At the r2SCAN level, KTbP4O12 (P21) shows a refractive indices for light polarised (at θ = 49° from z and φ = 0° from x) of 1.618 and a refractive indices for light polarised (at θ = 41° from z and φ = 180° from x) of 1.625.